First-principles data

| compound | symmetry | system | theory | remark | result |
|---|---|---|---|---|---|
| PuGa | I4/mmm | - | rMS-RPBEl | - | D(E) averaged from about 0.2 eV below to about 0.2 eV above E_F 2.181 states/eV per atom; spin polarisation in the vicinity of the Fermi level 78.53 %; maximum atom-resolved spin moment 5.324 μ_B |
| Ta3SnC4 | Pm | - | DFT (PBEsol) | - | D(E) averaged from about 0.2 eV below to about 0.2 eV above E_F 0.463 states/eV per atom |
| LaNiIn | P-62m | - | vdW-DF2 | - | D(E) averaged from about 0.2 eV below to about 0.2 eV above E_F 0.879 states/eV per atom |
| AgRuNi2C | P4/mmm | - | WC | - | D(E) averaged from about 0.2 eV below to about 0.2 eV above E_F 1.129 states/eV per atom |
| Ni3Ga | I4/mmm | -0.75% uniaxial strain along [110] | r2SCAN meta-GGA | doubtful: the average over energy may be far from the value at the Fermi level itself, and can even change the other way | D(E) averaged from about 0.2 eV below to about 0.2 eV above E_F 1.325 states/eV per atom |
| CrVZrN3 | P3m1 | -0.75% biaxial strain in the (0001) plane | r2SCAN meta-GGA | - | D(E) averaged from about 0.2 eV below to about 0.2 eV above E_F 0.393 states/eV per atom; spin polarisation in the vicinity of the Fermi level 46.22 %; maximum atom-resolved spin moment 2.547 μ_B |
| Cu2AsCl | P3m1 | at 1.5 GPa | r2SCAN meta-GGA | - | D(E) averaged from about 0.2 eV below to about 0.2 eV above E_F 0.391 states/eV per atom; mean Fermi velocity ⟨v_F⟩ 4.797 10⁵ m/s |
| V3NbAl2N2 | P3m1 | - | r2SCAN meta-GGA | - | D(E) averaged from about 0.2 eV below to about 0.2 eV above E_F 0.557 states/eV per atom |